Relaxed structures from a DFT study of Cu substituting for Ni at the coincidence interface of Si-terminated NiSi2(111) with N-terminated TiN(111)

They can include metastable forms and reference structures, such as a clean host or a free molecule. Learned potentials proposed many of the starting structures, and made any amorphous part.

A periodic cell (CuN48Ni35Si72Ti36), relaxed in r2SCAN with the first 45 atoms held:
192
Lattice="9.52 3.2978 0 -7.616 6.5957 0 -0.0159 -0.3525 24.9285" pbc="T T T"
Ti 0.306 1.656 19.233
Ti 2.287 3.661 19.218
Ti -0.454 4.377 19.205
Ti -3.348 4.911 19.335
Ti -6.318 5.461 19.349
Ti 3.211 0.944 19.36
Ti -2.504 2.222 19.355
Ti 8.033 2.756 19.421
Ti 5.094 3.204 19.421
Ti 4.212 5.913 19.357
Ti 1.45 6.527 19.365
Ti -1.447 7.036 19.392
N 1.895 2.041 20.399
N -0.888 2.814 20.391
N 1.159 4.834 20.39
N 4.813 1.485 20.456
N 6.697 3.858 20.46
N -1.688 5.34 20.525
N 0.177 7.631 20.457
N 0.099 0.089 20.561
N -3.789 3.319 20.61
N 3.753 4.257 20.557
N -4.71 5.871 20.609
N 3.059 7.093 20.62
Si -4.98 4.329 21.495
Si 1.004 1.163 21.707
Si -1.187 4.036 21.697
Si 2.369 4.491 21.696
Si 6.536 4.207 22.139
Si 0.58 7.601 22.135
Si -3.011 7.752 22.138
Ni -3.132 3.182 22.677
Ni -4.908 6.486 22.681
Ni 2.627 6.594 22.68
Ni 0.74 3.223 22.897
Ni 8.427 3.162 22.915
Ni 4.562 3.312 22.918
Ni -1.251 6.493 22.939
Si -1.142 2.089 23.432
Si 2.664 2.154 23.442
Si 0.696 5.419 23.445
Si 6.453 2.124 23.494
Si -3.08 5.336 23.52
Si 4.481 5.473 23.521
Si 2.723 8.744 23.526
Si -3.091 3.564 0.056
Si -4.93 6.847 0.059
Si 2.661 6.915 0.059
Si 0.755 3.572 0.179
Si 4.531 3.626 0.196
Si 8.418 3.582 0.193
Si -1.179 6.826 0.209
Ni 2.669 2.43 0.909
Ni -1.19 2.491 0.902
Ni 6.46 2.479 0.901
Ni 0.782 5.8 0.904
Ni -3.082 5.731 0.962
Ni 4.538 5.821 0.956
Ni 2.695 9.079 0.956
Si 0.739 1.391 1.667
Si -4.97 4.684 1.742
Si -1.142 4.678 1.664
Si 2.653 4.66 1.651
Si 6.445 4.686 1.668
Si -3.056 7.948 1.685
Si 0.764 7.984 1.669
Si -1.17 2.483 3.233
Si 2.655 2.461 3.241
Si 6.455 2.476 3.245
Si 0.754 5.775 3.23
Si -3.086 5.761 3.27
Si 4.557 5.805 3.261
Si 2.651 9.082 3.261
Ni 0.725 1.395 3.991
Ni -1.149 4.681 3.985
Ni 2.662 4.661 3.961
Ni 6.46 4.679 3.99
Ni -3.062 7.956 4.02
Ni 0.741 7.967 3.991
Ni -4.988 4.697 4.075
Si -3.055 3.577 4.767
Si 0.743 3.579 4.773
Si 4.577 3.582 4.77
Si 8.356 3.582 4.779
Si -5.013 6.911 4.832
Si -1.155 6.851 4.798
Si 2.635 6.856 4.785
Si 2.666 4.667 6.303
Si 0.723 7.937 6.332
Si 0.63 1.444 6.441
Si -1.168 4.614 6.392
Si -5.032 4.734 6.384
Si 6.524 4.72 6.399
Si -3.083 7.976 6.356
Ni 8.332 3.492 7.041
Ni -3.141 3.632 7.011
Ni 0.788 3.637 7.028
Ni 4.581 3.572 7.042
Ni -1.175 6.849 7.096
Ni 2.621 6.837 7.078
Ni -5.037 6.949 7.139
Si -3.115 5.837 7.824
Si 4.539 5.752 7.813
Si 6.44 2.46 7.88
Si 2.654 2.567 7.932
Si 0.704 5.764 7.929
Si 2.605 9.037 7.89
Ni -1.153 2.468 8.327
Si -3.007 3.71 9.259
Si 8.313 3.547 9.375
Si 0.681 3.619 9.352
Si 4.597 3.535 9.453
Si 2.492 6.786 9.473
Si -1.213 6.898 9.506
Si -5.136 7.101 9.556
Ni 6.47 2.445 10.14
Cu 4.612 5.719 10.129
Ni -3.17 5.955 10.071
Ni 0.437 1.545 10.208
Ni 2.668 2.738 10.223
Ni 0.561 5.721 10.214
Ni 2.535 8.941 10.178
Si -4.934 4.69 10.502
Si -1.452 2.639 10.736
Si 4.561 1.521 11.21
Si -1.446 5.011 11.331
Si 0.513 7.811 11.251
Si 6.54 4.229 11.451
Si 2.311 3.782 12.211
Si 0.416 1.596 12.332
Si -6.219 5.456 12.334
Si 4.298 6.059 12.313
N 4.768 1.564 12.997
N -1.768 5.336 13.042
N 0.203 7.67 13.022
N 6.707 3.831 13.149
N 3.777 4.464 13.064
N 3.069 7.141 13.119
N 0.242 -0.002 13.155
N 1.906 2.223 13.152
N -0.763 2.552 13.248
N 1.163 4.789 13.16
N -3.836 3.177 13.27
N -4.802 5.962 13.259
Ti -0.182 5.964 14.133
Ti -3.09 6.494 14.131
Ti 6.425 2.073 14.184
Ti -2.152 3.714 14.22
Ti 3.632 2.634 14.345
Ti -1.26 0.985 14.383
Ti 5.476 4.813 14.411
Ti 1.616 8.182 14.387
Ti 1.732 0.527 14.53
Ti 0.689 3.281 14.451
Ti -4.94 4.356 14.52
Ti 2.594 5.472 14.463
N -0.57 4.356 15.536
N -1.486 7.058 15.461
N 3.332 1.015 15.585
N 0.383 1.577 15.634
N -2.474 2.112 15.587
N 7.988 2.663 15.581
N 5.167 3.18 15.578
N 2.332 3.776 15.604
N -3.352 4.876 15.563
N 1.329 6.557 15.579
N -6.274 5.445 15.656
N 4.202 5.967 15.657
Ti -1.818 5.433 16.744
Ti 4.849 1.558 16.82
Ti 2.012 2.133 16.839
Ti -0.882 2.665 16.817
Ti 1.036 4.915 16.806
Ti 0.108 7.636 16.825
Ti 0.088 -0.077 16.87
Ti -3.736 3.206 16.853
Ti 6.723 3.753 16.853
Ti 3.899 4.335 16.861
Ti -4.627 5.974 16.852
Ti 2.947 7.107 16.882
N 0.713 3.238 17.991
N -2.138 3.811 18.037
N 1.663 0.47 18.063
N -1.246 1.039 18.078
N 6.434 2.119 18.137
N 3.612 2.621 18.079
N -4.982 4.333 18.106
N 5.471 4.853 18.114
N 2.642 5.425 18.062
N -0.205 6.021 18.057
N -3.047 6.523 18.092
N 1.654 8.194 18.114

A periodic cell (CuN48Ni35Si72Ti36), relaxed in r2SCAN with the first 45 atoms held:
192
Lattice="9.52 3.2978 0 -7.616 6.5957 0 -0.0159 -0.3525 24.9285" pbc="T T T"
Ti 0.306 1.656 19.233
Ti 2.287 3.661 19.218
Ti -0.454 4.377 19.205
Ti -3.348 4.911 19.335
Ti -6.318 5.461 19.349
Ti 3.211 0.944 19.36
Ti -2.504 2.222 19.355
Ti 8.033 2.756 19.421
Ti 5.094 3.204 19.421
Ti 4.212 5.913 19.357
Ti 1.45 6.527 19.365
Ti -1.447 7.036 19.392
N 1.895 2.041 20.399
N -0.888 2.814 20.391
N 1.159 4.834 20.39
N 4.813 1.485 20.456
N 6.697 3.858 20.46
N -1.688 5.34 20.525
N 0.177 7.631 20.457
N 0.099 0.089 20.561
N -3.789 3.319 20.61
N 3.753 4.257 20.557
N -4.71 5.871 20.609
N 3.059 7.093 20.62
Si -4.98 4.329 21.495
Si 1.004 1.163 21.707
Si -1.187 4.036 21.697
Si 2.369 4.491 21.696
Si 6.536 4.207 22.139
Si 0.58 7.601 22.135
Si -3.011 7.752 22.138
Ni -3.132 3.182 22.677
Ni -4.908 6.486 22.681
Ni 2.627 6.594 22.68
Ni 0.74 3.223 22.897
Ni 8.427 3.162 22.915
Ni 4.562 3.312 22.918
Ni -1.251 6.493 22.939
Si -1.142 2.089 23.432
Si 2.664 2.154 23.442
Si 0.696 5.419 23.445
Si 6.453 2.124 23.494
Si -3.08 5.336 23.52
Si 4.481 5.473 23.521
Si 2.723 8.744 23.526
Si -3.088 3.563 0.056
Si -4.928 6.845 0.06
Si 2.663 6.913 0.059
Si 0.758 3.57 0.18
Si 4.533 3.623 0.197
Si 8.42 3.58 0.194
Si -1.177 6.824 0.21
Ni 2.671 2.427 0.912
Ni -1.187 2.489 0.904
Ni 6.462 2.476 0.903
Ni 0.785 5.797 0.904
Ni -3.08 5.729 0.963
Ni 4.54 5.819 0.957
Ni 2.696 9.076 0.958
Si 0.743 1.387 1.671
Si -4.968 4.681 1.744
Si -1.139 4.676 1.665
Si 2.656 4.657 1.652
Si 6.448 4.684 1.669
Si -3.053 7.945 1.689
Si 0.766 7.981 1.672
Si -1.165 2.478 3.236
Si 2.66 2.456 3.245
Si 6.458 2.471 3.248
Si 0.758 5.77 3.23
Si -3.083 5.757 3.272
Si 4.56 5.8 3.262
Si 2.654 9.077 3.265
Ni 0.732 1.389 3.998
Ni -1.144 4.677 3.985
Ni 2.665 4.657 3.963
Ni 6.463 4.675 3.991
Ni -3.057 7.95 4.027
Ni 0.743 7.961 3.995
Ni -4.986 4.693 4.077
Si -3.051 3.573 4.765
Si 0.749 3.574 4.775
Si 4.581 3.578 4.772
Si 8.36 3.578 4.781
Si -1.152 6.845 4.807
Si -5.008 6.905 4.841
Si 2.638 6.851 4.788
Si 2.675 4.664 6.306
Si 0.728 7.929 6.337
Si 0.639 1.434 6.45
Si -1.155 4.605 6.39
Si -5.03 4.717 6.386
Si 6.527 4.715 6.402
Si -3.076 7.975 6.364
Ni 8.335 3.483 7.043
Ni -3.13 3.625 7.008
Ni 0.8 3.631 7.032
Ni 4.587 3.575 7.045
Ni -1.169 6.841 7.109
Ni 2.627 6.829 7.084
Ni -5.022 6.935 7.154
Si 4.539 5.745 7.85
Si -3.099 5.805 7.82
Si 6.437 2.463 7.886
Si 2.671 2.566 7.936
Si 0.721 5.758 7.933
Si 2.604 9.022 7.891
Ni -1.142 2.456 8.32
Si -3.057 3.605 9.252
Si 0.692 3.615 9.355
Si 8.303 3.55 9.383
Si 4.594 3.607 9.471
Si 2.531 6.739 9.497
Si -1.178 6.916 9.5
Si -5.19 7.098 9.54
Ni 6.459 2.457 10.144
Ni 4.613 5.77 10.126
Ni 0.432 1.547 10.209
Ni 2.68 2.728 10.229
Ni 0.567 5.72 10.216
Cu -3.165 5.977 10.15
Ni 2.513 8.931 10.176
Si -4.972 4.669 10.486
Si -1.444 2.642 10.731
Si 4.565 1.623 11.241
Si 0.524 7.818 11.249
Si 6.481 4.291 11.421
Si -1.37 4.988 11.36
Si 2.311 3.775 12.213
Si 0.413 1.592 12.332
Si -6.211 5.452 12.335
Si 4.301 6.032 12.284
N 4.77 1.576 13.012
N -1.763 5.34 13.043
N 0.202 7.673 13.02
N 6.693 3.844 13.127
N 3.772 4.453 13.073
N 3.075 7.136 13.111
N 0.246 -0.006 13.15
N 1.903 2.22 13.154
N -0.763 2.553 13.247
N 1.162 4.787 13.158
N -3.842 3.175 13.264
N -4.796 5.964 13.258
Ti -0.178 5.971 14.141
Ti -3.086 6.495 14.134
Ti 6.429 2.084 14.179
Ti -2.158 3.713 14.218
Ti -1.272 0.984 14.37
Ti 3.627 2.639 14.356
Ti 5.472 4.812 14.406
Ti 1.618 8.183 14.383
Ti 1.732 0.527 14.529
Ti 0.686 3.281 14.452
Ti -4.939 4.351 14.511
Ti 2.594 5.476 14.457
N -0.571 4.356 15.537
N -1.486 7.062 15.46
N 3.33 1.015 15.586
N 0.381 1.577 15.631
N -2.475 2.112 15.583
N 7.988 2.665 15.577
N 5.166 3.182 15.58
N 2.329 3.778 15.606
N -3.353 4.876 15.56
N 1.329 6.559 15.578
N -6.273 5.444 15.653
N 4.2 5.968 15.656
Ti -1.818 5.432 16.745
Ti 4.849 1.558 16.821
Ti 2.011 2.132 16.841
Ti -0.881 2.664 16.816
Ti 1.036 4.915 16.806
Ti 0.106 7.637 16.822
Ti 0.086 -0.076 16.867
Ti -3.736 3.208 16.851
Ti 6.722 3.754 16.852
Ti 3.898 4.337 16.861
Ti -4.628 5.973 16.85
Ti 2.945 7.108 16.879
N 0.713 3.239 17.99
N -2.139 3.811 18.036
N 1.662 0.47 18.062
N -1.247 1.039 18.077
N 6.434 2.12 18.136
N 3.611 2.622 18.079
N -4.983 4.333 18.105
N 5.471 4.854 18.113
N 2.642 5.426 18.062
N -0.205 6.022 18.056
N -3.047 6.523 18.091
N 1.654 8.195 18.113

A periodic cell (CuN48Ni35Si72Ti36), relaxed in r2SCAN with the first 45 atoms held:
192
Lattice="9.52 3.2978 0 -7.616 6.5957 0 -0.0159 -0.3525 24.9285" pbc="T T T"
Ti 0.306 1.656 19.233
Ti 2.287 3.661 19.218
Ti -0.454 4.377 19.205
Ti -3.348 4.911 19.335
Ti -6.318 5.461 19.349
Ti 3.211 0.944 19.36
Ti -2.504 2.222 19.355
Ti 8.033 2.756 19.421
Ti 5.094 3.204 19.421
Ti 4.212 5.913 19.357
Ti 1.45 6.527 19.365
Ti -1.447 7.036 19.392
N 1.895 2.041 20.399
N -0.888 2.814 20.391
N 1.159 4.834 20.39
N 4.813 1.485 20.456
N 6.697 3.858 20.46
N -1.688 5.34 20.525
N 0.177 7.631 20.457
N 0.099 0.089 20.561
N -3.789 3.319 20.61
N 3.753 4.257 20.557
N -4.71 5.871 20.609
N 3.059 7.093 20.62
Si -4.98 4.329 21.495
Si 1.004 1.163 21.707
Si -1.187 4.036 21.697
Si 2.369 4.491 21.696
Si 6.536 4.207 22.139
Si 0.58 7.601 22.135
Si -3.011 7.752 22.138
Ni -3.132 3.182 22.677
Ni -4.908 6.486 22.681
Ni 2.627 6.594 22.68
Ni 0.74 3.223 22.897
Ni 8.427 3.162 22.915
Ni 4.562 3.312 22.918
Ni -1.251 6.493 22.939
Si -1.142 2.089 23.432
Si 2.664 2.154 23.442
Si 0.696 5.419 23.445
Si 6.453 2.124 23.494
Si -3.08 5.336 23.52
Si 4.481 5.473 23.521
Si 2.723 8.744 23.526
Si -3.084 3.567 0.057
Si -4.924 6.848 0.06
Si 2.668 6.916 0.06
Si 0.764 3.574 0.18
Si 4.539 3.627 0.198
Si 8.426 3.584 0.194
Si -1.171 6.827 0.211
Ni 2.677 2.431 0.914
Ni -1.183 2.495 0.905
Ni 6.468 2.48 0.904
Ni 0.792 5.801 0.906
Ni -3.074 5.735 0.965
Ni 4.547 5.823 0.957
Ni 2.703 9.08 0.958
Si 0.748 1.392 1.669
Si -4.961 4.685 1.745
Si -1.133 4.682 1.667
Si 2.664 4.661 1.655
Si 6.455 4.688 1.671
Si -3.045 7.951 1.692
Si 0.773 7.985 1.673
Si -1.156 2.489 3.237
Si 2.67 2.462 3.247
Si 6.471 2.478 3.249
Si 0.771 5.777 3.233
Si -3.073 5.767 3.275
Si 4.572 5.806 3.263
Si 2.666 9.083 3.264
Ni 0.738 1.396 3.993
Ni -1.134 4.69 3.99
Ni 2.681 4.662 3.967
Ni 6.475 4.682 3.995
Ni -3.044 7.962 4.032
Ni 0.757 7.968 3.996
Ni -4.973 4.698 4.079
Si -3.038 3.581 4.772
Si 0.76 3.582 4.771
Si 4.596 3.587 4.785
Si 8.371 3.584 4.783
Si -4.998 6.913 4.833
Si -1.137 6.856 4.813
Si 2.653 6.856 4.793
Si 2.695 4.672 6.312
Si 0.752 7.935 6.338
Si 0.65 1.445 6.443
Si -1.143 4.624 6.398
Si -5.007 4.726 6.39
Si 6.542 4.731 6.403
Si -3.065 7.984 6.368
Ni 8.35 3.492 7.045
Ni -3.109 3.638 7.017
Ni 0.813 3.642 7.023
Ni 4.607 3.587 7.067
Ni 2.648 6.835 7.09
Ni -5.015 6.949 7.138
Ni -1.149 6.86 7.12
Si -3.093 5.83 7.83
Si 6.455 2.471 7.878
Si 2.677 2.57 7.931
Si 0.74 5.763 7.94
Si 4.569 5.769 7.868
Si 2.63 9.029 7.895
Ni -1.123 2.465 8.324
Si 0.713 3.608 9.34
Si -3.006 3.675 9.274
Si 8.354 3.576 9.369
Si 4.575 3.623 9.485
Si 2.574 6.72 9.504
Si -1.182 6.865 9.513
Si -5.129 7.086 9.539
Ni 4.675 5.782 10.148
Ni -3.156 5.957 10.075
Ni 0.481 1.536 10.215
Cu 6.491 2.455 10.207
Ni 2.687 2.727 10.227
Ni 0.591 5.695 10.223
Ni 2.533 8.915 10.179
Si -4.919 4.697 10.504
Si -1.392 2.649 10.722
Si 4.501 1.501 11.223
Si -1.441 5.005 11.334
Si 0.598 7.751 11.268
Si 6.471 4.383 11.43
Si 2.306 3.776 12.211
Si 0.414 1.59 12.336
Si -6.219 5.456 12.336
Si 4.295 6.034 12.29
N 4.765 1.563 12.993
N -1.767 5.334 13.041
N 0.206 7.664 13.02
N 6.687 3.849 13.114
N 3.768 4.454 13.069
N 3.073 7.136 13.109
N 0.24 -0.006 13.153
N 1.902 2.22 13.156
N -0.765 2.551 13.248
N 1.159 4.786 13.161
N -3.844 3.175 13.267
N -4.802 5.961 13.261
Ti -0.184 5.964 14.138
Ti -3.088 6.494 14.137
Ti 6.422 2.082 14.163
Ti -2.159 3.714 14.217
Ti 3.627 2.634 14.347
Ti -1.279 0.982 14.367
Ti 5.469 4.81 14.408
Ti 1.616 8.182 14.389
Ti 1.731 0.526 14.53
Ti 0.684 3.279 14.453
Ti -4.942 4.351 14.513
Ti 2.591 5.472 14.459
N -0.573 4.354 15.536
N -1.487 7.061 15.456
N 3.329 1.014 15.586
N 0.379 1.575 15.632
N -2.477 2.111 15.583
N 7.985 2.663 15.574
N 5.165 3.179 15.575
N 2.329 3.776 15.605
N -3.355 4.874 15.561
N 1.328 6.557 15.579
N -6.275 5.443 15.655
N 4.199 5.967 15.656
Ti -1.82 5.431 16.744
Ti 4.848 1.558 16.818
Ti 2.012 2.132 16.841
Ti -0.883 2.663 16.816
Ti 1.034 4.915 16.806
Ti 0.103 7.636 16.821
Ti 0.085 -0.076 16.867
Ti -3.737 3.205 16.85
Ti 6.722 3.752 16.85
Ti 3.897 4.335 16.86
Ti -4.629 5.972 16.851
Ti 2.945 7.107 16.881
N 0.712 3.238 17.99
N -2.14 3.81 18.036
N 1.662 0.47 18.062
N -1.248 1.038 18.077
N 6.433 2.12 18.136
N 3.611 2.621 18.078
N -4.983 4.332 18.105
N 5.47 4.852 18.112
N 2.642 5.425 18.062
N -0.206 6.021 18.056
N -3.048 6.522 18.09
N 1.653 8.194 18.112

A slab (CuN48Ni35Si72Ti36), relaxed in r2SCAN with the first 45 atoms held:
192
Lattice="9.52 3.2978 0 -7.616 6.5957 0 0 0 37.05" pbc="T T F"
Ti 0.306 1.656 12.431
Ti 2.287 3.661 12.417
Ti -0.454 4.377 12.404
Ti -3.348 4.911 12.533
Ti 3.202 8.759 12.548
Ti -2.504 2.222 12.554
Ti 5.094 3.204 12.62
Ti 4.212 5.913 12.556
Ti 1.45 6.527 12.563
Ti -1.447 7.036 12.591
Ti -4.405 7.54 12.559
Ti 0.417 9.352 12.62
N 1.895 2.041 13.598
N -0.888 2.814 13.59
N 1.159 4.834 13.589
N 6.697 3.858 13.659
N -1.688 5.34 13.724
N 0.177 7.631 13.656
N -2.803 8.081 13.655
N 0.099 0.089 13.759
N -3.789 3.319 13.809
N 3.753 4.257 13.755
N -4.71 5.871 13.808
N 3.059 7.093 13.819
Si -4.98 4.329 14.694
Si 1.004 1.163 14.906
Si -1.187 4.036 14.895
Si 2.369 4.491 14.895
Si 6.536 4.207 15.338
Si 0.58 7.601 15.334
Si -3.011 7.752 15.336
Ni -3.132 3.182 15.876
Ni -4.908 6.486 15.88
Ni 2.627 6.594 15.879
Ni 0.74 3.223 16.095
Ni 8.427 3.162 16.114
Ni 4.562 3.312 16.117
Ni -1.251 6.493 16.138
Si -1.142 2.089 16.631
Si 2.664 2.154 16.641
Si 0.696 5.419 16.644
Si -3.08 5.336 16.718
Si 4.481 5.473 16.72
Si -1.163 8.72 16.693
Si 2.723 8.744 16.725
N 1.996 2.124 6.501
N -0.874 2.677 6.5
N -3.728 3.229 6.519
N 6.744 3.774 6.528
N 3.9 4.327 6.516
N 1.041 4.886 6.5
N -1.82 5.434 6.512
N -4.672 5.974 6.518
N 2.944 7.082 6.52
N 0.085 7.636 6.527
N -2.762 8.175 6.526
N 1.986 9.821 6.516
Ti -1.184 1.028 7.331
Ti 3.579 2.681 7.33
Ti 0.721 3.23 7.298
Ti -2.134 3.782 7.318
Ti -4.991 4.329 7.335
Ti 5.485 4.878 7.343
Ti 2.627 5.426 7.323
Ti -0.233 5.98 7.326
Ti -3.09 6.533 7.337
Ti -5.947 7.078 7.322
Ti 1.67 8.173 7.343
Ti -1.183 8.726 7.362
N 0.393 1.575 8.839
N 2.318 3.772 8.839
N -0.547 4.34 8.835
N 5.162 3.218 8.886
N -3.403 4.881 8.879
N -6.265 5.43 8.883
N 7.048 5.429 8.867
N 4.211 5.973 8.883
N 1.366 6.543 8.866
N -1.489 7.083 8.881
N -4.349 7.61 8.866
N 0.394 9.285 8.886
Ti 1.992 2.111 9.978
Ti -0.881 2.685 9.974
Ti 3.898 4.327 10.013
Ti 1.054 4.89 9.973
Ti -1.818 5.434 9.998
Ti -4.674 5.966 10.036
Ti -7.534 6.525 10.014
Ti 5.785 6.53 10.035
Ti 2.952 7.086 10.043
Ti 6.732 3.783 10.067
Ti 0.102 7.642 10.062
Ti -2.767 8.159 10.06
N 0.719 3.228 11.178
N -2.138 3.797 11.239
N 2.64 5.42 11.249
N -5.958 7.066 11.249
N 3.586 2.629 11.268
N -4.992 4.328 11.297
N 8.289 4.347 11.269
N 5.463 4.866 11.301
N -0.192 6.013 11.258
N -3.068 6.52 11.29
N 1.669 8.198 11.3
N -1.183 8.729 11.346
Si -3.101 3.206 18.186
Si -4.941 6.485 18.189
Si 2.653 6.556 18.191
Si 0.748 3.215 18.309
Si 8.414 3.226 18.323
Si 4.519 3.265 18.324
Si -1.183 6.47 18.339
Ni -1.196 2.136 19.036
Ni 2.658 2.069 19.042
Ni 0.775 5.442 19.04
Ni -1.162 8.723 19.024
Ni -3.087 5.375 19.089
Ni 4.527 5.458 19.086
Ni 2.686 8.719 19.099
Si 0.732 1.033 19.809
Si -1.149 4.322 19.804
Si 2.644 4.298 19.788
Si 6.439 4.331 19.804
Si -3.057 7.592 19.81
Si 0.752 7.627 19.806
Si -4.971 4.32 19.863
Si -1.165 2.13 21.375
Si 2.658 2.092 21.375
Si -3.08 5.401 21.398
Si 0.752 5.413 21.369
Si 4.556 5.434 21.392
Si -1.158 8.723 21.37
Si 2.651 8.716 21.406
Ni 0.73 1.03 22.146
Ni -1.152 4.328 22.131
Ni 2.657 4.287 22.103
Ni 6.464 4.332 22.13
Ni -3.043 7.604 22.138
Ni 0.725 7.611 22.133
Ni -4.976 4.321 22.191
Si -3.047 3.222 22.937
Si 0.732 3.221 22.927
Si 4.586 3.221 22.902
Si 8.35 3.223 22.923
Si -4.981 6.54 22.925
Si 2.631 6.496 22.884
Si -1.163 6.489 22.969
Si 2.674 4.291 24.448
Si -4.993 4.343 24.499
Si -3.048 7.612 24.485
Si 0.712 7.575 24.476
Si 0.654 1.075 24.577
Si -1.169 4.253 24.563
Si 6.554 4.378 24.552
Ni 8.351 3.128 25.189
Ni 4.619 3.22 25.174
Ni -3.121 3.276 25.205
Ni 0.784 3.275 25.198
Ni 2.614 6.474 25.154
Ni -4.971 6.562 25.205
Ni -1.185 6.492 25.285
Si 2.671 2.157 25.95
Si 2.663 8.688 25.913
Si 4.54 5.417 25.951
Si -3.108 5.43 26.082
Si 0.732 5.415 26.073
Si -1.148 8.705 26.066
Ni -1.16 2.086 26.458
Si -3.003 3.181 27.535
Si 4.579 3.233 27.53
Si 8.406 3.207 27.54
Si 2.614 6.469 27.525
Si 0.678 3.171 27.554
Si -4.968 6.566 27.634
Si -1.17 6.551 27.673
Ni 2.681 8.623 28.107
Ni 2.685 2.22 28.158
Ni 4.542 5.437 28.176
Ni -3.086 5.397 28.369
Ni 0.736 5.395 28.372
Ni -1.152 8.757 28.37
Si -1.203 2.053 28.874
Si 0.813 7.65 29.14
Cu 0.842 0.959 29.195
Si 2.653 4.331 29.238
Si -1.173 4.434 29.154
Si 4.52 7.599 29.239
Si -3.103 7.656 29.178
Si 6.205 4.263 29.342
Si 2.625 8.761 30.434
Si 2.684 2.012 30.477
Si 4.43 5.399 30.57
